Calculated properties

rhombohedral CsLi2AsBr6 [#148] / DFT-r2SCAN / static permittivity 11.2
A15 Nb3Rh / optPBE-vdW / density of states within about 0.4 eV of the Fermi level 0.964 states/eV per atom